O at an interstitial site in a-InGaZnO4, at a site where it rests at charge 0 as a peroxide ion, with O bonded to Ga at 1.87 Å, Zn at 2.24 Å, and O bonded to Zn at 2.02 Å, Zn at 2.17 Å, In at 2.31 Å by HISS (remark: a learned potential made the glass; not checked against measurements, and a related check on crystals missed; a single hole may be bound too weakly; one site in one model; includes a lasting rearrangement of the glass) => effective correlation energy U_eff -0.83 eV
interstitial H near the interface of GeO2 on Ge(001), 0.3 Å into the amorphous GeO2 from interface 2, bonded to 1 O at charge +1, bonded to 1 O at charge -1 by HISS (remark: one site in one model; includes a wider rearrangement of the stack; the H stays a proton, with its electrons on the stack's own atoms; the same calculation in HSE06 missed its lab check) => effective correlation energy U_eff at charge state 0 -0.21 eV